cobalt digermanide in No. 58 by BLYP (remark: doubtful: it includes the strain energy of another functional's geometry) -> total energy with respect to the I4/mcm structure -64.31 meV per atom